Calculated properties

At the ωB97X-D3(BJ) level, gaseous Ti(C2H5)3F shows a permanent electric dipole moment (μ) of 1.81 D.
At the binary-encounter-Bethe (BEB) theory on G0W0 levels//ωB97X-D3(BJ) level, gaseous Sr(allyl)2 (name: bis(allyl)strontium) (remark: this method missed its lab check) shows a maximum of the total ionization cross section σ_ion(E) for electron collisions of 21.3 Å².
At the transition-state theory on r2SCAN+rVV10 level, an isolated W adatom at the B-type step (triangular microfacet) on Mg(0001) (remark: this method missed its lab check on barriers; the search for paths was incomplete; the adatom is metastable, as it's lower once it enters or rearranges the surface; a saddle lies slightly off the traced path; functionals disagree on its spin; the prefactor is assumed, and may be tenfold off; only a scale, as the barrier is under 3 kT) shows an edge-diffusion jump rate per path along the base of the step at 400 °C of 8.4e+10 s⁻¹.
At the RPBE-D3//r2SCAN+rVV10 level, ZnEt2 adsorbed on bare Ge(111), with adatoms and rest atoms (2×2) (coverage 0.60 per nm², reacted: split into ZnC2H5 (on Ge) and C2H5 (on Ge), 1 Zn-C bond opened) (remark: the same calculation in r2SCAN+rVV10 missed its lab check; other products may be lower) shows a reactive adsorption energy E_ads vs. gas-phase adsorbate (more negative = stronger binding) of -1.52 eV.
At the r2SCAN+rVV10 level, an individual Si atom on a defect-free, free-standing trigonal prismatic (1H) WS2 monolayer (at the transition state for passing through) (remark: bonds of the sheet break open) shows a distance to the membrane center plane of 0.75 Å, a net Bader charge of silicon of 1.92 e, a μ_Si (PAW sphere) of 0.00 μ_B, a minimum Si(guest)–S(sheet) distance of 2.15 Å, a minimum Si(guest)–W(sheet) distance of 2.30 Å and a maximal single-atom displacement in the host sheet of 0.54 Å.
According to r2SCAN on r2SCAN+rVV10 geometries, the reaction Ta-O + CH3OH → Ta-OCH3 + H-O of one molecule with one Ta-O bond in amorphous-phase Ta2O5 (at one 1.84 Å bond picked as typical, with the attacked Ta bonded to 6 O, and the leaving O to 2 Ta at an angle of 145° to the bond) (remark: not checked against measurements; a learned potential made the glass; other bonds change too; the search is unsure in glasses with a metal; includes a lasting rearrangement of the glass) has an encounter complex energy relative to the infinitely separated molecule and glass of 0.98 eV.
At the PBEsol level, aluminum cluster (n = 5) on a bare RuO2(110) substrate (remark: the slab's magnetism may be an artefact; the same calculation in r2SCAN+rVV10 missed its lab check; reactions weren't searched for, so a lower one may exist) shows a ΔE (surface-bond-breaking vs lowest-energy intact configuration) of -4.46 eV.
At the PBEsol (partly with r2SCAN force constants) + T-matrix level, a substitutional Ag impurity at the Mg site in magnesium oxide [Fm-3m] (charge -1) (remark: not checked against measurements; the defect's scattering is probably a little low; a charged defect's resonance can depend on the cell's size) shows a frequency of the lowest phonon-scattering resonance, sharp or broad, determined from scattering phase shifts of 3.1 THz.
According to PBEsol on HSE06 geometries, a substitutional W impurity at the Hf site adjacent to a substitutional Zr impurity at the Hf site in monoclinic hafnium oxide (charge +1, spin 1/2, about C1 symmetry, nucleus: Hf with 7 O at 2.04 to 2.28 Å, 3.41 Å from the atom with the most spin) has a spin-up minus spin-down electron count in the atom's Voronoi cell of 0.010 electrons.
At the HSE06-D3(BJ)//r2SCAN+rVV10 level, the etch step CH3Cl(g) → CH3 (on 1 O) + Cl (on 2 Zr) (CH3Cl breaking its C-Cl bond) on uncovered monoclinic ZrO2 (001) (1.07 nm² cell) (remark: not checked against measurements; the surface is metastable, as it has a lower form) shows a barrier height measured from the adsorbed state of 1.96 eV, an ETS relative to the separated reactants of 1.09 eV and an Eb,rev of 3.19 eV.
According to HISS, Mg on Zn's site next to a vacancy of O in wurtzite ZnO [P63mc] (net spin 0 μB at charge +2 and 1 μB at charge +1) (remark: one charge is never the lowest (negative U); the pair isn't bound at some charges; such barriers missed their lab check, and real ones can be far lower) has an Eb,p (classical, CC diagram, q = +1 before capture) of 0.31 eV.
At the RPBE//rev-vdW-DF2 level, the reaction Hf(CH3)2Cp2* → Hf(CH2)(CH3)Cp2* + H* on Si-terminated HfSi(210) (axes b < c < a) shows an intrinsic activation energy of the surface step, from the adsorbed reactant of 1.21 eV and an Ea,app (from the gas-phase reactant) of 1.25 eV.
At the ωB97X-D3(BJ) level, the gas-phase protolysis Pt(CH3)2(cod) + HN(CH3)2 → Pt(N(CH3)2)(CH3)(cod) + CH4 (cod: 1,5-cyclooctadiene) shows an entropy change of the reaction at 298 K and 1 bar of -43.0 J/(mol K) and a change in zero-point energy on reaction of -1.8 kJ mol⁻¹.
At the rev-vdW-DF2 level, monolayer H-MoTe2 on a polar monolayer of α-In2Se3 (2×2 on √3×√3 cells, rotated by 30°, the polar layer strained to fit, as the polar layer's dipole switches from away from H-MoTe2 to toward it) (remark: not checked against measurements; rough, as the gap is nearly or fully closed) shows an ESP step change (top-side vacuum minus bottom-side vacuum) of 1.871 V.
At the r2SCAN+rVV10 level, the reaction O-H* + W(NtBu)2(NMe2)2 → O-W(NtBu)(NHtBu)(NMe2)2* (addition across a double bond) on α-cristobalite SiO2(101) surface with 4.9 single silanol groups/nm² (1.63 nm² cell) shows a ΔE_ZPE for the forward barrier from the adsorbed state of 0.00 eV, a ZPE(TS) − ZPE(separated reactants) of 0.00 eV, a zero-point correction to the adsorption energy of the unreacted molecule of 0.00 eV and a ZPE contribution to the product energy relative to the separated reactants of 0.04 eV.
According to HSE06, O-vacancy defect near the interface of an amorphous Y2O3 film on amorphous SiO2 (3.7 Å into the amorphous Y2O3 from interface 1, at a site bonded to 3 Y) (remark: one site in one model; a lower structure may be missing; this method missed its lab check; includes rebonding) has a vertical transition level relative to the a-Y2O3 valence band maximum, q = +2 → +1 of 4.97 eV, an E_rel (q: +2 → +1, after the vertical transition) of 1.31 eV, a vertical transition level relative to the a-Y2O3 valence band maximum, q = +1 → +2 of 2.22 eV, an E_rel (q: +1 → +2, after the vertical transition) of 1.44 eV and an offset ΔQ of the potential energy minima in the configuration coordinate diagram, +2/+1 of 10.7 amu^½ Å.
At the PBEsol level, in-plane Cl diffusion in the Σ5 (210)/[001] symmetric tilt GB of BCC Mo (remark: the same calculation in r2SCAN missed its lab check) shows an energy of substitutional Cl relative to the lowest-energy Cl configuration there of 0.00 eV and an interstitial or interstitialcy Cl defect energy, with the most stable Cl state there as zero of 0.68 eV.
According to harmonic transition-state theory on r2SCAN+rVV10//rev-vdW-DF2, SiH3N(CH3)2* dissociation to N(CH3)2* and SiH3* on Si-precovered, Si-terminated NbSi2(10-12) (13.7 added atoms/nm²) (1.53 nm² cell) (remark: the same calculation in rev-vdW-DF2 missed its lab check on clean surfaces' barriers; the surface itself rearranges; the layer rearranges into a higher form than its reference, and a lower one may exist; the layer has a lower arrangement that the search missed) has a log10 kb (s⁻¹ per site, unit coverages) at 300 °C of 0.6.
According to r2SCAN+rVV10, the ligand transfer F* + AlCl2(CH3) → Cl* + AlFCl(CH3), which hands Cl to a top Zr atom (originally bonded to 6 F) on (-111) crystal plane of beta-phase ZrF4, as a surface (1.80 nm² cell) has a bond distance of the new Cl–Zr bond in the final state of 2.33 Å.
According to r2SCAN+rVV10//rev-vdW-DF2, the reaction cyclo[CH(O)CH2CH2CHCHCH2CH2CH]* → cod* + O* on Rh(100) (cod: 1,5-cyclooctadiene) (remark: not checked against measurements) has an energy of reaction with all species adsorbed separately of -0.28 eV.
At the RPBE//rev-vdW-DF2 level, the reaction Si2H6* → 2 SiH3* on Ru/Si-terminated CsCl-type RuSi(110) precovered with 2.1 tmm per nm² (0.97 nm² cell, tmm: trimethylenemethane) (remark: not checked against measurements; an adsorbate has partly split; it may split as it lands) shows an energy of reaction with all species adsorbed separately of -0.56 eV.
According to PBE0-D3(BJ)/SMD//B3LYP-D4, the aqueous cleavage of the Ge-Si bond of Ge(OH)3-SiH3 (a cluster model of SiGe) by acid hydrolysis with H3O⁺ (3 further explicit waters, etchant at 1 mol/L, dissociative path) (remark: this method missed its lab check; probably too high, as the hydronium must stay beside the bond; ωB97M-V's barriers for Ge and SiGe are far above those from measured etch rates) has a maximum Gibbs energy rise from the reactants or any minimum to a later transition state at 25 °C of 220.7 kJ mol⁻¹ and a per-bond log10 TST rate (rate in s⁻¹) for 1 M etchant at T = 25 °C of -25.9.
At the rev-vdW-DF2 level, the reaction SiH2I2* → SiH2I* + I* on Si-terminated NiSi2(111) precovered with 15.6 Ni per nm² (1.15 nm² cell) shows a TS Si···I distance (bond cleavage) of 3.11 Å, an abs(ν_imag) at the TS, rigid slab of 109 cm-1, a Q_ads^TS (Bader, net) of -0.12 e and a ZPE difference between transition state and initial state of -0.01 eV.
At the r2SCAN+rVV10 level, a single Al adatom on monolayer 1T-SnS2 (remark: may depend on the cell and k-mesh) shows a minimum adatom–S distance at the TS of the lowest-barrier hop of 2.42 Å, a perpendicular height at the transition state for the most favourable hop, referenced to the clean surface's highest atom of 1.26 Å, a Bader charge at the saddle point of the lowest-barrier hop of 1.43 e and an absolute Hirshfeld spin moment of the adatom at the saddle point of the easiest hop of 0.37 μ_B.